Compound	Space group	Case	Method	Remark	Result
Na2Fe2OS2	I4/mmm	-	HSE06	-	formation energy -1.23 eV/atom
Al4SbP3	Amm2	-	r2SCAN	-	volume 22.5 Å³/atom
NiMn2Pt6Fe3	C2/m	-	PBEsol	not the ground state	energy of mixing from FePt2Ni and FePt2Mn in the Cmmm structure -25.97 meV/atom; Poisson's ratio (Hill average) 0.308; longitudinal speed of sound in a polycrystal 4.694 km/s; transverse speed of sound in a polycrystal 2.471 km/s; elastic Debye temperature 345.0 K
NbSr2O4	I4/mmm	+2% axial strain in the [110] direction	HSEsol	-	density of states within about 0.2 eV of the Fermi level 0.268 states/eV per atom; energy relative to the unstrained cell 2.145 meV/atom; uniaxial stress, positive in tension 2.437 GPa
HgHfSe2	P3m1	same cell size and shape as HfHgS2	PBEsol	-	density of states within about 0.2 eV of the Fermi level 0.119 states/eV per atom
InNi6Sb	P-6m2	-	PBEsol	-	bulk modulus 188 GPa
NiCoYLaSe6	R3	-	AM05	-	density of states within about 0.4 eV of the Fermi level 0.600 states/eV per atom; energy of mixing from La2CoNiSe6 and Y2CoNiSe6 in the R-3 structure 9.829 meV/atom
Ag4BaAs2	R-3m	-	AM05	-	volume 21.5 Å³/atom